Computed values

Compound  System  Theory  Remark  Spin-up channel area-specific resistance [fΩ m²]  Spin-down RA product [fΩ m²]
manganese-containing [1-10] symmetric tilt boundary Σ11(113) in bcc molybdenum  taking the place of molybdenum atoms, 1.01 solute atoms per square nanometre  PBEsol + Landauer transport  the same calculation in r2SCAN missed its lab check on pure metals' clean boundaries; what a magnetic solute adds depends strongly on the functional; the functionals differ on the solute's moment; may not be converged; its magnetic state is unsure  1.67  1.67
Mn at the Σ5(001) twist GB in fcc Cu  taking the place of copper atoms, 1.56 solute atoms per square nanometre  PBEsol + Landauer transport  the same calculation in r2SCAN missed its lab check on pure metals' clean boundaries; what a magnetic solute adds depends strongly on the functional; may not be converged  0.325  0.562